Simulation summary

Formula & Space group & System & Functional & Result & observed \\
\hline
MoNbNaO$_{6}$ & P1 & - & DFT-r2SCAN & formation energy -2.43 eV per atom & - \\
Zn$_{4}$LiP$_{3}$ & R$\bar{3}$m & - & DFT-r2SCAN & electronic permittivity 10.89; lowest optical vibration at Γ -57 cm⁻¹; highest vibration at Γ, with the longitudinal shift 376 cm⁻¹ & - \\
Sn$_{4}$InLi & P4/mmm & - & DFT-r2SCAN & volume 26.3 Å³ per atom & - \\
SnTi$_{4}$C$_{3}$ & R$\bar{3}$m & - & DFT-r2SCAN & calculated band gap 0.00 eV & - \\
AgBiBr4 & P2/c & - & r2SCAN+rVV10 & density 5.69 g/cm³; cohesive energy 2.61 eV/atom & - \\
monoclinic BaMgB2O5 & C2 & - & DFT-r2SCAN & electronic permittivity 2.74 & - \\
Rh$_{2}$MnTh & Fm$\bar{3}$m & - & r2SCAN, from the Fermi surface & mean plasma frequency 4.39 eV & - \\
AuPd$_{2}$ & Pnma & - & DFT-r2SCAN & net magnetic moment 0.00 μB per atom & - \\
ZnCaNCl & P6$_{3}$mc & - & DFT-r2SCAN & volume 16.6 Å³ per atom & - \\
MoTa$_{2}$Zr & Fm$\bar{3}$m & - & linear response in PBEsol & electron-phonon coupling λ 1.21 & - \\
stannous selenide (SnSe) & Cmc2$_{1}$ & - & r2SCAN+rVV10 & density 6.04 g/cm³; energy above competing phases 8 meV/atom; cohesive energy 3.55 eV/atom & SnSe (Pnma): density 6.18 g/cm³ (theoretical (fully dense) density), cohesive energy 619 kJ/mol, or 3.21 eV per atom (heats of formation) \\
YBr$_{4}$O$_{3}$Cl & P$\bar{1}$ & - & r2SCAN+rVV10 & formation energy -0.97 eV per atom & - \\
NaLiNiH4 & Pmmm & - & DFT-r2SCAN & density 2.24 g/cm³; energy above competing phases 34 meV/atom; cohesive energy 2.64 eV/atom; states at Fermi level 0.07 per eV per atom & - \\
BaCaPCl & R3m & - & at 0 K, r2SCAN+rVV10 & largest clamped Pockels coefficient r 6.41 pm/V; clamped n³r in the best direction 77.2 pm/V; largest clamped n³r over the permittivity along the field 5.65 pm/V & - \\
AlPtP & F$\bar{4}$3m & - & DFT-r2SCAN & share of sunlight that a flat surface absorbs 56 %; plasmonic quality −ε1/ε2 at 532 nm 0.00; reflectance at 532 nm 34 %; transmittance of daylight through a film 10 nm thick 44 % & - \\
CdRh$_{2}$H$_{2}$ & I4/mmm & - & DFT-r2SCAN & volume 10.2 Å³ per atom & - \\
ScMgON & P4/mmm & temperature: 300 & Boltzmann equation in PET-MAD, on a structure that the potential relaxed and DFT didn't & share of the lattice thermal conductivity that is tunnelling between modes at 300 K by the Boltzmann equation in a learned potential 1 %; share of the heat-carrying phonons' scattering that is by four-phonon collisions at 300 K by the Boltzmann equation in a learned potential 10 %; free path beyond which half of the heat is carried at 300 K by the Boltzmann equation in a learned potential 42.1 nm & - \\
CsScI3 & P63/mmc & - & r2SCAN+rVV10 & volume 39.3 Å³ per atom & - \\
ZrHfS & P$\bar{6}$m2 & - & DFT-PBEsol & phonon-limited resistivity at 300 K along the best direction 34.97 μΩ cm; ratio of the highest to the lowest resistivity by direction 1.42; phonon-limited resistivity at 77 K by Ziman's formula 6.75 μΩ cm; rise of the phonon-limited resistivity with temperature at 300 K 0.37 % per K; Drude lifetime of the electrons at 300 K 13.2 fs; plasma energy in PBEsol 2.91 eV & - \\
Al$_{2}$GeSiS$_{2}$ & P2$_{1}$/m & - & DFT-HSE06 & net magnetic moment 0.00 μB per atom & - \\
BeWN2 & R3m & - & DFT-r2SCAN & volume 8.9 Å³ per atom & - \\
xenotime yttrium(III) phosphate & I4$_{1}$/amd & temperature: 600 & Boltzmann equation in PET-MAD, on a structure that the potential relaxed and DFT didn't & share of the lattice thermal conductivity that is tunnelling between modes at 600 K by the Boltzmann equation in a learned potential 6 %; share of the heat-carrying phonons' scattering that is by four-phonon collisions at 600 K by the Boltzmann equation in a learned potential 12 %; free path beyond which half of the heat is carried at 600 K by the Boltzmann equation in a learned potential 18.1 nm & - \\
B2 PtTi & - & - & DFT-r2SCAN & density 12.77 g/cm³; energy above competing phases 172 meV/atom; cohesive energy 6.02 eV/atom; states at Fermi level 1.24 per eV per atom & - \\
Ti2TaCuCd & I4mm & - & DFT-r2SCAN & formation energy -0.03 eV per atom & - \\